Computed values

Calculations on Sc₅PBi₄ [Immm, no. 71] with PET-OMat-S (machine-learned potential) yield a volume of 26 Å³ per atom. Calculations on Cr3Ge [Fm-3m] (-1% biaxial strain in the (111) plane) with DFT (r2SCAN) yield a half-trace of the in-plane stress tensor (compression negative) of -2.209 GPa. Calculations on Fe₄Ni₃ [I4/mmm, no. 139] (-3.6% [001] uniaxial strain) with PET-OMat-S (machine-learned potential) yield a strain energy of 7.298 meV atom⁻¹ and a longitudinal stress in uniaxial tension (+) or compression (−) of -5.143 GPa. With MS1, we obtain for Ti₄AuAsC₂ [P6̄m2, no. 187] (same cell size and shape as Ti₄AuAsN₂) an average DOS within approximately ±0.2 eV of the Fermi level of 0.661 states/eV per atom.